First-principles data

Formula  Space group  Method  States at the Fermi level [per eV per atom]
Ca2Pd4SnGe3  P-4m2  r²SCAN  0.42
Sc8CP3Te4  R-3m  r²SCAN  0.41